compound; space group; system; functional; remark; result
gaseous Y(EtCp)3; -; name: tris(ethylcyclopentadienyl)yttrium; ωB97M-V//ωB97X-D3(BJ); "not checked against measurements; more diffuse functions might bind the anion more"; "adiabatic electron affinity Eea 0.21 eV; E(neutral) − E(anion) at the anion's equilibrium geometry 0.16 eV"
polar orthorhombic hafnium oxide; No. 29; Moᵢ migration, path: the lowest for long-range travel along one line, charge +2; r²SCAN; "a change of spin could lower the barrier; a rival form or path lies close; it may have changed its form; not checked against measurements"; "hopping barrier for (001) biaxial strain of -2% 2.844 eV; hopping barrier for (001) biaxial strain of +2% 3.336 eV"
germanium; No. 227; under uniaxial compression along [111], all other stress components relaxed; r²SCAN; -; "σ_true (compression positive) at compressive strain ε = 0.8% 1.20 GPa; σ_true (compression positive) at compressive strain ε = 2% 3.09 GPa; σ_true (compression positive) at compressive strain ε = 4% 6.39 GPa; σ_true (compression positive) at compressive strain ε = 6% 9.64 GPa; σ_true (compression positive) at compressive strain ε = 8% 12.6 GPa; σ_true (compression positive) at compressive strain ε = 10% 15.6 GPa"
Al2O3 on GaN(0001); -; "O vacancy (charge 0; 3.6 Å into the amorphous Al2O3 from the interface at the Ga face (0001) of GaN; nearest its centre are Al at 1.7 Å, Al at 1.7 Å and O at 2.2 Å) in a stack"; PBEsol on HSE06 geometries; "atoms' shifts narrowly missed their lab check; one small model of the interface; the glass has partly ordered"; "defect-induced initial-state ΔEB(Al 2p) for one atom at a distance of 2.8 Å from the defect center -0.04 eV; defect-induced initial-state ΔEB(O 1s) for one atom at a distance of 2.8 Å from the defect center -0.08 eV; defect-induced ΔEB(O 1s) (initial state, one atom 2.9 Å from the defect center, lower of 2 distinct values there) -0.25 eV; initial-state O 1s core-level shift (CLS) in binding energy due to the defect for a single atom at 2.9 Å from its centre (higher in value of 2 inequivalent sites there) -0.14 eV; defect-induced initial-state ΔEB(Al 2p) for one atom at a distance of 3.0 Å from the defect center -0.09 eV; defect-induced initial-state ΔEB(O 1s) for one atom at a distance of 3.0 Å from the defect center 0.14 eV"
the aqueous oxidation of the Si-Ge bond of SiF3-GeH3 (a cluster model of SiGe) by H2O2; -; 3 further explicit waters, etchant at 1 mol/L, multistep oxidation; r2SCAN-D4/SMD//B3LYP-D4; "this method missed its lab check; the change with temperature is unreliable; ωB97M-V's barriers for Ge and SiGe are far above those from measured etch rates"; lg(k/s⁻¹) per bond from Eyring theory at 80 °C and c(etchant) = 1 mol/L 7.7
isolated neutral Mg–Fe atom pair; -; energy: CM frame, scattering: classical, potential: repulsive part, state: lowest found; scalar-relativistic PBE0; not checked against measurements; "momentum-transport cross section for collisions at 100 eV 2.86 Å²; momentum-transport cross section for collisions at 300 eV 1.63 Å²; momentum-transport cross section for collisions at 1000 eV 0.751 Å²; momentum-transport cross section for collisions at 3000 eV 0.345 Å²"
amorphous 2:1:1 indium-gallium-zinc oxide; -; "O atom (neighbours Zn at 1.93 Å (which has 4 O), Zn at 1.95 Å (4 O), In at 2.14 Å (6 O), Ga at 2.16 Å (5 O); 3.12 Å from the defect) at an O vacancy (charge 0; the missing O was bonded to 1 Ga and 2 Zn; nearest metals Ga at 1.6 Å, Zn at 1.6 Å, Zn at 2.8 Å, Zn at 3.0 Å and Zn at 3.3 Å)"; LAK with a full core hole on r2SCAN geometries; "such values missed their lab check; a learned potential made the glass"; "defect-induced shift of the same atom's O K-edge onset 0.25 eV; O K-edge XAS spectral centroid relative to that of the same atom in the absence of the defect 0.24 eV"
zinc blende Al0.67Sc0.33N with Si on 6.25% of the cation sites and compensating vacancies on 2.08% of the cation sites; -; stress-free, one quasi-random Al28Sc16Si3N48 cell; HSE06 on r2SCAN+rVV10 geometries; not checked against measurements; "VBM position with the wurtzite VBM as zero, anion-aligned 0.14 eV; shift of the conduction band minimum from its wurtzite-phase value, referenced to the anions -0.64 eV"
O₂(ads) → 2 O(ads) on acac-covered Ir(111) (1.9 ligands nm⁻²); -; 1.61 nm² cell, acac: acetylacetonate; harmonic transition-state theory on optB88-vdW//rev-vdW-DF2; "the same calculation in rev-vdW-DF2 missed its lab check on clean surfaces' barriers; the barrier may be too high, as the path starts above the reactants' lowest state; any barrier to entering the layer is left out"; common logarithm of the reaction probability per surface collision from the gas phase at 300 °C, layer blocking not included 0.0
wurtzite Al₀.₆₇Sc₀.₃₃N alloyed with La at 8.33% of the cation sites; -; (0001)-oriented film at -2% biaxial strain, single Al₂₈Sc₁₆La₄N₄₈ special quasirandom structure, monodomain; r²SCAN; not checked against measurements; "stiffness tensor element c11 266 GPa; stiffness tensor element c12 146 GPa; stiffness tensor element c13 119 GPa; stiffness tensor element c33 243 GPa; stiffness tensor element c44 69 GPa"
tetragonal (P42/nmc) HfO2 with Al on 6.25% of the cation sites and compensating vacancies on 1.56% of the O sites; -; clamped to the polar phase's (111) plane at -1% biaxial strain, in its own lowest orientation, one quasi-random Hf30Al2O63 cell; r²SCAN; "not checked against measurements; the tetragonal cell is distorted, and is tetragonal only on average"; ⟨ε∞⟩ 4.59
aqueous-phase [Zn(C₆H₅O₂)(H₂O)₄]+; -; "octahedral, singlet, ligand bound by 1 phenolic O and 1 phenolic OH, protonated at coordinated phenolic O; ligand, in any protonation state: catecholate"; B3LYP-D4/C-PCM with 12 explicit outer waters; -; "mean bond length from Zn to the ligand's phenolic O 2.062 Å; mean bond length from Zn to the ligand's phenolic OH 2.168 Å; Zn–water bond distance (avg.) 2.145 angstrom; H-bond count with outer waters (solute as donor) 8; total number of HBs accepted from the outer solvating waters 4"
O⁻ + MoClI⁺ ion-pair channel of gas-phase MoOClI under electron impact; -; -; ωB97M-V//ωB97X-D3(BJ); not checked against measurements; reaction threshold energy from thermochemistry at 0 K 13.50 eV
a-Al₂O₃ with an OH site density of 7.2 sites/nm²; -; "reaction [C8H17S]* + Mo(CO)6 → [C8H17S]Mo(CO)5* + CO at a full inhibitor layer of 1-octanethiol (bound by OctSH + OH* → C8H17S* + H2O; 4.5 per nm²), less one molecule per cell,, 1.11 nm² supercell, gas pressure 10 Pa"; transition-state theory on rev-vdW-DF2//r2SCAN+rVV10; "not checked against measurements; an unconfirmed saddle; one patch of a glass that a learned potential made; the slab has a lower form; with estimated vibrations"; "Arrhenius activation energy of the surface reaction starting from the adsorbed state at 250 °C 2.67 eV; log10 of the rate constant from the adsorbed state in s⁻¹ at 250 °C -13.5; log10(k_−1/s⁻¹) for the reverse step at 250 °C 0.7; lg of the reactive collision probability at the surface at 250 °C -27.2"
the reaction CH3N(CH3)CH2CH2NCH3* → CH3N(CH3)CH2CHNCH3* + H* on Si-terminated CoSi2(111); -; -; harmonic transition-state theory on rev-vdW-DF2; this method missed its lab check on barriers; "lg(k_fwd/s⁻¹) at 200 °C 4.5; lg(k_fwd/s⁻¹) at 300 °C 6.1; lg(k_fwd/s⁻¹) at 400 °C 7.2; log10 kb (s⁻¹ per site, unit coverages) at 300 °C 6.0"
otherwise adsorbate-free Si(001)-(2×1) capped by one monolayer of Ge; -; "reaction SiHCl* → Si* + HCl(g) (elimination from an adsorbed fragment; the group's Cl leaves with one of its own H atoms) bridging the two atoms of one dimer (Ge and Ge), 2.36 nm² simulation cell"; HSE06-D3(BJ)//r2SCAN+rVV10; not checked against measurements; "activation energy 2.21 eV; barrier for the back reaction out of an intermediate 0.68 eV; overall kinetic barrier for reaction and desorption (largest cumulative climb between any state and a later one) 2.27 eV"